crystal & symmetry & case & functional & remark & result \\
\hline
orthorhombic SrYMg$_{4}$Pt$_{2}$ & Amm2 & -1% uniaxial strain along [100] & HSE & - & density of states within about 0.2 eV of the Fermi level 0.465 states/eV per atom \\
trigonal CdB$_{2}$C$_{8}$N$_{8}$ & P$\bar{3}$m1 & - & PET-MAD-S 1.6+D3(BJ) (machine-learned potential) & - & lowest optical phonon at the zone centre (negative if imaginary) 43.90 cm⁻¹ \\
trigonal Rh$_{3}$CuAl$_{2}$ & P3m1 & - & HSE & - & bulk modulus 180 GPa \\
trigonal GeSnC & P$\bar{3}$m1 & - & r²SCAN+rVV10 & - & volume 18.2 Å³/atom \\
hexagonal W$_{2}$AlC & P6$_{3}$/mmc & +1.12% shear strain between [11-20] and [0001] & r²SCAN & - & mean distance to the nearest neighbour 2.279 Å; shortest distance from Al to its first shell of neighbours 2.757 Å; longest distance from Al to its first shell of neighbours 2.982 Å \\
tetragonal Ni$_{9}$AuBi$_{2}$ & P4/mmm & - & GGA-PBEsol & - & formation energy 0.10 eV/atom \\
tetragonal ScMnC$_{2}$ & P4/nmm & - & WC & - & magnetic moment 0.27 μB/atom \\
MgCu2SiSSe3 & P1 & P1 order with 67% unlike pairs & HSE & - & energy relative to the Cm order with 67% unlike pairs 7.564 meV/atom \\
Fe9Co2Pd & P4/mmm & - & GGA-PBEsol & - & volume 11.4 Å³/atom \\
tetragonal Hf$_{3}$NiRh$_{2}$ & P4/mmm & - & HSEsol & - & computed band gap 0.00 eV \\
tetragonal Ta$_{2}$Ru$_{5}$Co & P4/mmm & - & BEEF-vdW & - & density of states within about 0.2 eV of the Fermi level 1.167 states/eV per atom \\
tetragonal LaCuCoP$_{2}$ & I$\bar{4}$m2 & - & PBEsol+DMFT & - & largest lasting moment of a d shell in the paramagnet 0.209 μB; largest instantaneous moment of a d shell 1.377 μB; mass enhancement of the quasiparticles 1.252 \\
monoclinic In$_{2}$GaTeSe$_{2}$ & Cm & -2% uniaxial strain along [100] & PET-OMat-S+D3(BJ) (machine-learned potential) & - & volume 29.3 Å³/atom \\
tetragonal RhPt$_{2}$Cu$_{4}$Ni & I4/mmm & -0.5% biaxial strain in the (001) plane & HSE & - & density of states within about 0.2 eV of the Fermi level 0.605 states/eV per atom; energy relative to the unstrained cell 0.357 meV/atom; mean in-plane stress, positive in tension -0.736 GPa \\
Hf3Fe4In & R-3m & - & rVV10 & - & density of states within about 0.2 eV of the Fermi level 1.135 states/eV per atom \\
monoclinic Mg$_{6}$Te$_{5}$Se & C2/m & +2.4% shear strain between [001] and [010] & r²SCAN-L & doubtful & electron effective mass 0.25 m_e \\